First-principles data

1. ZnV2O6 [C2/m], +1.6% (100) biaxial strain: DFT-PBE (remark: doubtful: this method may have relaxed the cell to another structure than the given one) d_max from V to its first coordination shell 2.050 Å, lattice strain Δd/d_0 of the (100) planes -1.146 %
2. Ta3VO10 [Amm2], +2.25% (100) biaxial strain: DFT-PBE d_max from V to its first coordination shell 2.010 Å, lattice strain Δd/d_0 of the (100) planes -0.180 %